DFT results

Task: estimate the r²SCAN shifted to the HSE06 gap result for ErAsTe (Pnma) (remark: 4f levels left out).
Answer: computed energy difference ΔE (absorption onset minus band gap) 0.08 eV, photon energy hν at the 10 per micron onset of direct absorption 1.14 eV, direct-transition absorption coefficient α(589 nm) 30 per μm and ideal PCE at 0.5 μm absorber thickness (direct transitions only) 16.1 %

Task: estimate the r²SCAN+rVV10 shifted to the HSE06 gap result for NaPb<sub>2</sub>AcS<sub>4</sub> (I4/mmm).
Answer: computed energy difference ΔE (absorption onset minus band gap) 0.16 eV, photon energy hν at the 10 per micron onset of direct absorption 2.30 eV, direct-transition absorption coefficient α(589 nm) 6.4 per μm and ideal PCE at 0.5 μm absorber thickness (direct transitions only) 28.3 %

Task: estimate the r²SCAN+U+rVV10 shifted to the HSE06 gap result for Tl<sub>3</sub>VCl<sub>7</sub> (Cm).
Answer: computed energy difference ΔE (absorption onset minus band gap) 0.05 eV, photon energy hν at the 10 per micron onset of direct absorption 1.34 eV, direct-transition absorption coefficient α(589 nm) 9.0 per μm and ideal PCE at 0.5 μm absorber thickness (direct transitions only) 31.6 %

Task: estimate the r²SCAN+rVV10 shifted to the HSE06 gap result for Tl<sub>3</sub>Pb<sub>2</sub>PaS<sub>6</sub> (C2/m).
Answer: computed energy difference ΔE (absorption onset minus band gap) 0.34 eV, photon energy hν at the 10 per micron onset of direct absorption 3.29 eV, direct-transition absorption coefficient α(589 nm) 0.00 per μm and ideal PCE at 0.5 μm absorber thickness (direct transitions only) 6.4 %

Task: estimate the r²SCAN+U+rVV10 shifted to the HSE06 gap result for Cs<sub>2</sub>VCl<sub>6</sub> (I4/mmm).
Answer: computed energy difference ΔE (absorption onset minus band gap) 0.29 eV, photon energy hν at the 10 per micron onset of direct absorption 3.28 eV, direct-transition absorption coefficient α(589 nm) 0.00 per μm and ideal PCE at 0.5 μm absorber thickness (direct transitions only) 5.8 %

Q: What does r²SCAN+U shifted to the HSE06 gap give for AgNi(SO<sub>4</sub>)<sub>2</sub> (C2/m)?
A: The computed energy difference ΔE (absorption onset minus band gap) is 0.19 eV, the photon energy hν at the 10 per micron onset of direct absorption is 1.82 eV, the direct-transition absorption coefficient α(589 nm) is 19 per μm and the ideal PCE at 0.5 μm absorber thickness (direct transitions only) is 26.8 %.

Q: What does r²SCAN+U shifted to the HSE06 gap give for TiSb<sub>3</sub>(PO<sub>4</sub>)<sub>6</sub> (R3)?
A: The computed energy difference ΔE (absorption onset minus band gap) is 0.14 eV, the photon energy hν at the 10 per micron onset of direct absorption is 1.39 eV, the direct-transition absorption coefficient α(589 nm) is 0.00 per μm and the ideal PCE at 0.5 μm absorber thickness (direct transitions only) is 13.4 %.

Q: What does r²SCAN+rVV10 shifted to the HSE06 gap give for BaNdAuSe<sub>2</sub>S (Cmcm) (remark: 4f levels left out)?
A: The computed energy difference ΔE (absorption onset minus band gap) is 0.49 eV, the photon energy hν at the 10 per micron onset of direct absorption is 3.04 eV, the direct-transition absorption coefficient α(589 nm) is 0.00 per μm and the ideal PCE at 0.5 μm absorber thickness (direct transitions only) is 12.0 %.

Task: estimate the r²SCAN shifted to the HSE06 gap result for Nd<sub>7</sub>VO<sub>4</sub>Se<sub>8</sub> (Pbam) (remark: 4f levels left out).
Answer: computed energy difference ΔE (absorption onset minus band gap) 1.01 eV, photon energy hν at the 10 per micron onset of direct absorption 3.98 eV, direct-transition absorption coefficient α(589 nm) 0.00 per μm and ideal PCE at 0.5 μm absorber thickness (direct transitions only) 2.5 %

Task: estimate the r²SCAN shifted to the HSE06 gap result for Be<sub>2</sub>AmSi<sub>2</sub>O<sub>7</sub> (Pmn2<sub>1</sub>).
Answer: computed energy difference ΔE (absorption onset minus band gap) 1.39 eV, photon energy hν at the 10 per micron onset of direct absorption 4.31 eV, direct-transition absorption coefficient α(589 nm) 0.00 per μm and ideal PCE at 0.5 μm absorber thickness (direct transitions only) 1.0 %

Task: estimate the r²SCAN+rVV10 shifted to the HSE06 gap result for FeC<sub>6</sub>N<sub>2</sub>H<sub>4</sub>Br<sub>2</sub> (Pmc2<sub>1</sub>).
Answer: computed energy difference ΔE (absorption onset minus band gap) 0.07 eV, photon energy hν at the 10 per micron onset of direct absorption 2.44 eV, direct-transition absorption coefficient α(589 nm) 0.00 per μm and ideal PCE at 0.5 μm absorber thickness (direct transitions only) 14.0 %

Task: estimate the r²SCAN shifted to the HSE06 gap result for EuBeH<sub>4</sub> (Pnma).
Answer: computed energy difference ΔE (absorption onset minus band gap) 0.00 eV, photon energy hν at the 10 per micron onset of direct absorption 1.98 eV, direct-transition absorption coefficient α(589 nm) 22 per μm and ideal PCE at 0.5 μm absorber thickness (direct transitions only) 25.2 %